First-principles data

TiNi2Ga (space group P4/mmm) | DFT-PBEsol | elastic modulus C13 141.1 GPa | elastic modulus C33 240.0 GPa | elastic modulus C44 69.13 GPa | Poisson's ratio (Hill) 0.356 | longitudinal sound speed in the polycrystalline material 5.604 km/s | shear sound speed (polycrystalline) 2.648 km/s
tetragonal FeGa₂Ni (space group P4/mmm) | PBEsol+DMFT | highest long-lived on-site d-electron moment in the paramagnetic (PM) phase 0.466 Bohr magnetons | largest instantaneous d-electron local moment 1.760 Bohr magnetons | effective mass enhancement 1.572
monoclinic O₈PSbSrZr (space group Cm) | vdW-DF3-opt1 | CBM effective mass 0.84 m0
hexagonal CsLaS₂ (space group P6₃/mmc) | DFT-r2SCAN | elastic modulus C33 66.51 GPa | elastic modulus C44 19.02 GPa | Poisson's ratio (Hill) 0.270 | longitudinal sound speed in the polycrystalline material 3.977 km/s | shear sound speed (polycrystalline) 2.232 km/s | Debye characteristic temperature from elastic data 231.0 K
Co2PtCu4Al3 (space group P3m1) | DFT-PBEsol | density of states within about 0.2 eV of the Fermi energy 0.806 states/eV per atom | near-EF spin polarization -26.41 % | largest on-site spin moment 0.982 Bohr magnetons
tetragonal Fe₂NbZr₃ (space group P4/mmm), lattice fixed to that of Ti₃NbFe₂ | DFT-r2SCAN | bulk modulus K 281 GPa
C12H14Cl4N4O2Pt (space group P-1), at 3 GPa | MN15 | calculated min. direct gap 4.695 eV
orthorhombic Co₃Fe₂Ga (space group Cmmm) | PET-OMat-S (machine-learned potential) | bulk modulus K 176 GPa